DFT results

Cs2Ca2Br5Cl in Amm2 was studied in r²SCAN, where its atomic volume equals 36.0 Å³/atom.